{"formula": "thermal ALD of Ni2Si on Ni-terminated δ-Ni2Si(100) (axes b < a < c) from Ni(iPr-dad)2, then Si2H6", "case": "doses: 10 Pa for 2 s then 100 Pa for 10 s, with 5 s purges, iPr-dad: 1,4-diisopropyl-1,4-diazabutadiene", "xc": "a mean-field microkinetic model on optB88-vdW//rev-vdW-DF2 (worse than guessing on published processes)", "remark": "this model missed its lab check; growth from the precursor alone may be false; the model has no sink for the precursor's carbon, so any that stays limits growth; saturation is unsure, as dense layers rebuild the surface; unlimited, CVD-like growth from an endless supply of gas, off the film's composition, with solid C favoured", "net Ni atom uptake per ALD cycle at 400 °C [atoms/nm²]": 250, "net Si atom uptake per ALD cycle at 400 °C [atoms/nm²]": 510}
{"formula": "NiSi-on-NiSi(111) thermal ALD (Ni/Si-terminated starting surface, Ni(CH2CHCH2)2 pulse then SiH3Cl pulse)", "case": "doses: 10 Pa for 2 s then 100 Pa for 10 s, with 5 s purges", "xc": "a mean-field microkinetic model on optB88-vdW//rev-vdW-DF2 (worse than guessing on published processes)", "remark": "this model missed its lab check; growth from the precursor alone may be false; the model has no sink for the precursor's carbon, so any that stays limits growth; unlimited, CVD-like growth from an endless supply of gas, off the film's composition, with solid C favoured; not yet steady", "net Ni atom uptake per ALD cycle at 300 °C [atoms/nm²]": 0.25, "net Si atom uptake per ALD cycle at 300 °C [atoms/nm²]": 0.028}
{"formula": "NiSi2 thermal ALD (Ni(CH2CHCH2)Cp/purge/SiH2I2/purge) on Si-terminated NiSi2(111)", "case": "doses: 10 Pa for 2 s then 100 Pa for 10 s, with 5 s purges", "xc": "a mean-field microkinetic model on rev-vdW-DF2 (worse than guessing on published processes)", "remark": "this model missed its lab check; growth from the precursor alone may be false; the model has no sink for the precursor's carbon, so any that stays limits growth; some by-products' volatility is assumed; self-limited growth", "net Ni atom uptake per ALD cycle at 400 °C [atoms/nm²]": 8.0, "net Si atom uptake per ALD cycle at 400 °C [atoms/nm²]": 16}